Calculated properties

According to r2SCAN meta-GGA, an O atom (bonded to 3 Ga; 2.96 Å from the defect) (the higher in coupling of 2 such) at an O vacancy (charge 0; the missing O was bonded to 3 Ga; nearest metals Ga at 1.3 Å, Ga at 1.7 Å, Ga at 3.0 Å, Ga at 3.2 Å and Ga at 3.3 Å) in Ga2O3 in the amorphous state (remark: such values missed their lab check; a learned potential made the glass; includes a lasting rearrangement of the glass) has a ¹⁷O QCC (C_Q) of 5.81 MHz and an asymmetry parameter of the nuclear quadrupole interaction of 0.64. At the r²SCAN+rVV10 level, tricarbonyl(cycloheptatriene)molybdenum adsorbed on a full inhibitor layer of trimethoxy(propyl)silane (bound by Si(nPr)(OMe)3 + H* → SiC5H13O2* + CH4O; 2.8 per nm²), less one molecule per cell, on OH-terminated amorphous SiO2 (4.1 OH nm⁻²) (1.45 nm² periodic slab model) (remark: one patch of a glass that a learned potential made; the slab has a lower form) shows a minimum molecule–inhibitor H–H distance of 2.15 angstrom, a Δz of the precursor's Mo from the undisturbed layer's top heavy atom, positive above it of 0.2 angstrom and a Q_Bader(adsorbate) of -0.02 e. According to transition-state theory on r²SCAN+rVV10, the reaction SiMe2(nBu)(NMe2) → SiMe2(nBu)* + NMe2* (SiMe2(nBu)(NMe2) = butyl(dimethylamino)dimethylsilane) on Mo(110) (clean surface) (cell footprint 1.12 nm², gas pressure set to 10 Pa) (remark: this method missed its lab check on sticking probabilities; crowded by its periodic images; the product can fall back, so it assumes a further step that takes 1 s; with estimated vibrations) has a log10 of the net rate per site in s⁻¹ at 150 °C, for this reaction in the absence of competing ones of 4.3, a log10 of the net rate per site in s⁻¹ at 250 °C, for this reaction in the absence of competing ones of 4.3, a log10 of the net rate per site in s⁻¹ at 350 °C, for this reaction in the absence of competing ones of 3.0 and a log10 of the net rate per site in s⁻¹ at 450 °C, for this reaction in the absence of competing ones of 0.3. According to vdW-DF2, atomic N adsorbed on TiN(111), with a full layer of O in the places of the next N (coverage 1.08 per nm²) (remark: an idealized termination; a bond of the surface opens) has a shortest bond from adsorbate N to surface Ti of 2.02 angstrom. At the ωB97X-D3(BJ) level, gaseous Si(O)MeF⁺ (doublet, cation of: fluoro(methyl)oxosilicon) shows a Hirshfeld atomic charge of Si of 0.90 e, a Hirshfeld atomic charge of O of -0.04 e, a total Hirshfeld charge of the methyl group of 0.22 e, a Hirshfeld atomic charge of F of -0.09 e, a Hirshfeld spin population on the Si atom of 0.06 and a Hirshfeld spin population on the O atom of 0.91. According to HSE06 hybrid DFT, a gallium vacancy adjacent to arsenic-site nitrogen in GaAs (charge -1, spin 1, about Cs symmetry, nucleus: As with 4 Ga at 2.45 to 2.47 Å, 4.06 Å from the atom with the most spin, mean of 2 alike) has a quadrupole coupling constant e²qQ/h of ⁷⁵As of 9.36 MHz, a nuclear quadrupole coupling asymmetry η of 0.86, a net spin within the atom's Voronoi cell of 0.038 electrons, a PAW-sphere s spin population of the atom of 0.001 electrons and a net p-electron spin within the atom's projector augmented-wave sphere of 0.022 electrons. According to r2SCAN meta-GGA, an O atom (bonded to 3 In and 1 Zn; to 2 In and 1 Zn without the defect; 3.89 Å from the defect) at an O vacancy holding one H (charge +1; as H on metal; the missing O was bonded to 1 In and 2 Ga; nearest metals Ga at 2.1 Å, Ga at 2.4 Å, In at 2.7 Å, Zn at 3.2 Å and Zn at 3.2 Å) in amorphous In-Ga-Zn-O (In:Ga:Zn = 2:1:2) (remark: such values missed their lab check; a learned potential made the glass) has a ¹⁷O QCC (C_Q) of -1.88 MHz and an asymmetry parameter of the nuclear quadrupole interaction of 0.77. According to HSE06 hybrid DFT, an N vacancy in the interfacial region of pseudomorphic Al0.25Ga0.75N on GaN(0001) (4.1 Å into the Al0.25Ga0.75N from interface 2, the N face, (000-1), of GaN against Al0.25Ga0.75N, at a site bonded to 1 Al + 3 Ga) (remark: one site in one model; one charge is only metastable; this method missed its lab check) has a 0/-1 trap level above the GaN valence band edge of 3.26 eV, a distance below the GaN CBM of the Fermi level at which charge states 0 and -1 have equal formation energy of -0.05 eV, a 0/-1 trap level above the Al0.25Ga0.75N valence band edge of 3.51 eV and a distance below the Al0.25Ga0.75N CBM of the Fermi level at which charge states 0 and -1 have equal formation energy of 0.21 eV.